Calculated properties

When a neutral sulfur antisite on the tellurium site (STe) (site 3 of 3) in Cd$_5$ZnS$_3$Te$_3$ (Cm) (calculated in a cell of 36 atoms) is calculated with DFT-r2SCAN, the mean outward shift of the defect site's first shell of neighbours is -0.217 Å and the largest shift of a host atom is 0.240 Å. We ran DFT-r2SCAN on a neutral missing silver atom (VAg) (site 2 of 4) in Ag$_5$Cu$_3$ (P-4m2) (calculated in a cell of 32 atoms) and found that its mean outward shift of the defect site's first shell of neighbours is -0.053 Å and its largest shift of a host atom is 0.157 Å. We ran r2SCAN+D3(BJ) on a neutral missing chlorine atom (VCl) in Hg$_3$As$_2$Cl$_2$ (P-1) (calculated in a cell of 35 atoms) and found that its mean outward shift of the defect site's first shell of neighbours is -2.160 Å and its largest shift of a host atom is 2.162 Å. When a neutral H vacancy (4-fold site) in LuCoH3 (Cmcm) (30-atom cell) is calculated with DFT-r2SCAN (remark: doubtful: a label or description may not fit the structure that was computed), the mean outward shift of the defect site's first shell of neighbours is 0.009 Å. We ran DFT-r2SCAN on a neutral aluminum antisite on the zirconium site (AlZr) in ZrTa$_2$Al$_4$ (I4/mmm) (calculated in a cell of 28 atoms) and found that its mean outward shift of the defect site's first shell of neighbours is -0.060 Å and its largest shift of a host atom is 0.170 Å. We ran DFT-r2SCAN on a neutral missing rubidium atom (VRb) in Rb$_2$SeCl$_6$ (Fm-3m) (calculated in a cell of 36 atoms) and found that its mean outward shift of the defect site's first shell of neighbours is 0.029 Å and its largest shift of a host atom is 0.051 Å. We ran DFT-HSE06 on a neutral lithium antisite on the sodium site (LiNa) in NaLiH$_2$S$_2$ (C2) (calculated in a cell of 24 atoms) and found that its mean outward shift of the defect site's first shell of neighbours is -0.076 Å and its largest shift of a host atom is 0.205 Å. When a neutral germanium antisite on the scandium site (GeSc) (next to 6 Ga and 1 Ge) in Sc$_4$Ga$_3$Ge (Pmm2) (calculated in a cell of 32 atoms) is calculated with DFT-r2SCAN, the mean outward shift of the defect site's first shell of neighbours is 0.059 Å and the largest shift of a host atom is 0.130 Å. When a neutral Fe vacancy in Fe2ZnGa (P4/mmm) (32-atom cell) is calculated with DFT-r2SCAN, the mean outward shift of the defect site's first shell of neighbours is -0.020 Å and the largest shift of a host atom is 0.046 Å. We ran DFT-r2SCAN on a neutral silicon antisite on the germanium site (SiGe) (site 1 of 2) in GeSi$_3$C$_3$Sn (P3m1) (calculated in a cell of 48 atoms) and found that its mean outward shift of the defect site's first shell of neighbours is -0.032 Å and its largest shift of a host atom is 0.032 Å. When a neutral missing phosphorus atom (VP) (site 4 of 4) in Ga$_3$AlN$_2$P$_2$ (P1) (calculated in a cell of 32 atoms) is calculated with DFT-r2SCAN, the mean outward shift of the defect site's first shell of neighbours is -0.190 Å and the largest shift of a host atom is 0.300 Å. When a neutral missing arsenic atom (VAs) (site 2 of 2) in GaAl$_4$P$_2$As$_3$ (I-4m2) (calculated in a cell of 50 atoms) is calculated with DFT-HSE06, the mean outward shift of the defect site's first shell of neighbours is -0.285 Å and the largest shift of a host atom is 0.351 Å. We ran DFT-r2SCAN on a neutral missing carbon atom (VC) (site 2 of 2) in Si$_2$CGe (Cmm2) (calculated in a cell of 32 atoms) and found that its mean outward shift of the defect site's first shell of neighbours is 0.110 Å and its largest shift of a host atom is 0.604 Å. When a neutral missing oxygen atom (VO) in Ni$_3$CuO (Pm-3m) (calculated in a cell of 40 atoms) is calculated with DFT-PBEsol, the mean outward shift of the defect site's first shell of neighbours is -0.109 Å and the largest shift of a host atom is 0.109 Å. We ran DFT-r2SCAN on a neutral nickel antisite on the aluminum site (NiAl) (site 3 of 3) in Y$_2$NiAl$_8$ (P4/mmm) (calculated in a cell of 33 atoms) and found that its mean outward shift of the defect site's first shell of neighbours is -0.067 Å and its largest shift of a host atom is 0.332 Å. We ran r2SCAN+D3(BJ) on a neutral missing tellurium atom (VTe) (site 1 of 6) in WMo$_3$S$_2$Te$_6$ (Pm) (calculated in a cell of 24 atoms) and found that its mean outward shift of the defect site's first shell of neighbours is -0.036 Å and its largest shift of a host atom is 0.281 Å. When a neutral gallium antisite on the antimony site (GaSb) (site 3 of 3) in Ga$_8$P$_3$As$_2$Sb$_3$ (P3m1) (calculated in a cell of 48 atoms) is calculated with DFT-r2SCAN, the mean outward shift of the defect site's first shell of neighbours is -0.170 Å and the largest shift of a host atom is 0.199 Å. When a neutral missing titanium atom (VTi) (site 2 of 2) in Ti$_4$TaNb$_3$C$_8$ (C2/m) (calculated in a cell of 48 atoms) is calculated with DFT-r2SCAN, the mean outward shift of the defect site's first shell of neighbours is 0.073 Å and the largest shift of a host atom is 0.101 Å. When a neutral missing carbon atom (VC) in Ti$_3$SiCN (P-3m1) (calculated in a cell of 48 atoms) is calculated with DFT-r2SCAN, the mean outward shift of the defect site's first shell of neighbours is 0.058 Å and the largest shift of a host atom is 0.064 Å. We ran DFT-r2SCAN on a neutral missing arsenic atom (VAs) (next to 2 Ga and 2 In) in In$_2$Ga$_3$PAs$_4$ (Cm) (calculated in a cell of 30 atoms) and found that its mean outward shift of the defect site's first shell of neighbours is -0.177 Å and its largest shift of a host atom is 0.597 Å. When a neutral missing niobium atom (VNb) in Ti$_3$Ta$_4$NbC$_4$ (P3m1) (calculated in a cell of 48 atoms) is calculated with DFT-r2SCAN, the mean outward shift of the defect site's first shell of neighbours is 0.062 Å and the largest shift of a host atom is 0.097 Å. When a neutral missing sulfur atom (VS) (4-fold site) in HfMnInS$_3$ (Cmcm) (calculated in a cell of 36 atoms) is calculated with DFT-r2SCAN (remark: not the ground state), the mean outward shift of the defect site's first shell of neighbours is 0.212 Å and the largest shift of a host atom is 0.273 Å. We ran DFT-r2SCAN on a neutral manganese antisite on the hafnium site (MnHf) in HfTiMn$_4$ (F-43m) (calculated in a cell of 24 atoms) (remark: doubtful) and found that its mean outward shift of the defect site's first shell of neighbours is -0.053 Å and its largest shift of a host atom is 0.066 Å. When a neutral nickel antisite on the gold site (NiAu) in NiAu$_2$Zn (P4/mmm) (calculated in a cell of 32 atoms) is calculated with DFT-r2SCAN, the mean outward shift of the defect site's first shell of neighbours is -0.082 Å and the largest shift of a host atom is 0.133 Å.